| Formula | Case | Theory | Remark | In 1s binding energy shift in the initial-state approximation, relative to the In mean in the pristine film [eV] | Initial-state In 1s core-level binding energy shift relative to the same atom in the defect-free structure [eV] |
|---|---|---|---|---|---|
| low-density a-InGaZnO4 (ρ = 5.53 g/cm³) | In atom (bonded to 5 O and 1 H; to 5 O without the defect; 2.06 Å from the defect) at interstitial H (charge -1; as H on metal; nearest metals In at 1.8 Å, In at 2.1 Å, Zn at 2.9 Å, In at 3.4 Å and In at 3.5 Å) | r2SCAN | not checked against measurements; a learned potential made the glass; usually not the lowest form at this charge; without the cell's charged background, about 0.2 eV higher per unit of positive charge; with the core hole its sign may differ | -0.42 | -0.18 |